Compound & Symmetry & Theory & Energy of formation [eV/atom] \\
\hline
ScGa2 & #74 & DFT-r2SCAN & -0.6 \\
W3Mo & Fm-3m & DFT-r2SCAN & 0.0 \\